Calculated properties

GdPd<sub>7</sub>B<sub>2</sub> [C222] / r2SCAN, from the Fermi surface / average plasma frequency: 3.00 eV
LaIrSi<sub>3</sub> [I4mm] / r2SCAN, from the Fermi surface / average plasma frequency: 4.02 eV